Simulation summary

r²SCAN+rVV10 run on Sn3O5 [C2/c] finished: magnetic moment per atom = 0.00 μB per atom
r2SCAN run on Mn2W2O9 [Pmmn] finished: magnetic moment per atom = 0.00 μB per atom
r²SCAN+rVV10 run on Sn2SiN4 [Fd-3m] finished: magnetic moment per atom = 0.00 μB per atom
r2SCAN run on Sc2Ta3Ir5 [P-3m1] finished: magnetic moment per atom = 0.00 μB per atom
r2SCAN run on Si3B4 [Cmcm] finished: magnetic moment per atom = 0.00 μB per atom
r2SCAN run on Hf3N [P2/m] finished: magnetic moment per atom = 0.00 μB per atom
r²SCAN+rVV10 run on VSb3S6 [P21/m] (remark: the magnetic order is undecided) finished: magnetic moment per atom = 0.20 μB per atom
r²SCAN+U run on NiFeO2(OH)2 [Cc] finished: magnetic moment per atom = 0.12 μB per atom
r2SCAN run on Ca4P2Se [R-3m] finished: magnetic moment per atom = 0.00 μB per atom
r²SCAN+D4 run on Bi4O4Se3 [I4mm] finished: magnetic moment per atom = 0.00 μB per atom
r2SCAN run on Fe4Co3Ga [P4/mbm] finished: magnetic moment per atom = 1.96 μB per atom
r²SCAN+rVV10 run on MgCr2ZrTe5 [P21/m] (remark: the magnetic order is undecided) finished: magnetic moment per atom = 0.75 μB per atom
r2SCAN run on YFeC [Pnma] (remark: the magnetic order is undecided) finished: magnetic moment per atom = 0.00 μB per atom
r2SCAN run on GeMoO4 [P-1] finished: magnetic moment per atom = 0.00 μB per atom
r2SCAN run on Ca3IrO5 [Pnma] finished: magnetic moment per atom = 0.00 μB per atom
r²SCAN+rVV10 run on In2TeS5 [P3m1] finished: magnetic moment per atom = 0.00 μB per atom